Crystal  Symmetry  System  Functional  Result
Au2Cu8Ge  C2/m  -  HISS  DOS near E_F (about ±0.4 eV) 0.220 states/eV per atom
Pt2Sn3  P6_3/mmc  Fe replacing Pt (Fe_Pt), 25% Fe substitution  optB86b-vdW  DOS near E_F (about ±0.4 eV) 0.538 states/eV per atom; spin polarisation of the electronic states near the Fermi level -31.88 %; total spin magnetic moment of the cell 0.962 μ_B; largest local spin magnetic moment μ_spin 1.143 μ_B
Cr2AgS4  I4_1/amd  Hg replacing Ag (Hg_Ag), 1 of 4 replaced  r2SCAN  DOS near E_F (about ±0.4 eV) 0.352 states/eV per atom; spin polarisation of the electronic states near the Fermi level 64.21 %; total spin magnetic moment of the cell 21.29 μ_B; largest local spin magnetic moment μ_spin 2.866 μ_B
Pt7Cu  Fm-3m  Cd replacing Cu (Cd_Cu), 1 of 4 replaced  r2SCAN+SOC  DOS near E_F (about ±0.4 eV) 1.035 states/eV per atom
Au4GaSnSb2  I4/mmm  neutral Ga vacancy (V_Ga), 32 atoms per supercell  r2SCAN  DOS near E_F (about ±0.4 eV) 0.433 states/eV per atom
Ba2Pt4NiGe3  P-4m2  neutral Pt vacancy (V_Pt) (site 1 of 3), 30 atoms per supercell  HISS  DOS near E_F (about ±0.4 eV) 0.507 states/eV per atom
LaRhSn  P31m  Bi substituting for Sn, 1 in 9  HSE06  DOS near E_F (about ±0.4 eV) 0.496 states/eV per atom
ordered Hf0.75Ti0.25Bi  Pmmn  neutral Bi-on-Ti antisite (Bi_Ti), 32 atoms per supercell  HSE06+D3(BJ)  DOS near E_F (about ±0.4 eV) 0.493 states/eV per atom
TiV2NiSi2  R-3m  -  SG4  DOS near E_F (about ±0.4 eV) 1.078 states/eV per atom
CoNi3Al4  Cmmm  Zn replacing Al (Zn_Al), 4.17% Zn substitution  HSE06  DOS near E_F (about ±0.4 eV) 0.223 states/eV per atom; spin polarisation of the electronic states near the Fermi level -0.09 %; largest local spin magnetic moment μ_spin 1.465 μ_B
Ti2Co2Cu2GaAl  P-4m2  neutral Ga-on-Cu antisite (Ga_Cu), 32 atoms per supercell  PBEsol  DOS near E_F (about ±0.4 eV) 0.707 states/eV per atom
Ba2Au  I4_1/amd  Zn replacing Au (Zn_Au), 1 of 8 replaced  r2SCAN  DOS near E_F (about ±0.4 eV) 0.957 states/eV per atom